rev-vdW-DF2 gives a sheet of InGa3Se4 [Cm] (1 layer) (remark: doubtful) an EA of 4.4 eV. DFT-PBE gives the (11-20) surface of AlCu [P-6m2] (8.4 Å film) a work function of 4.1 eV.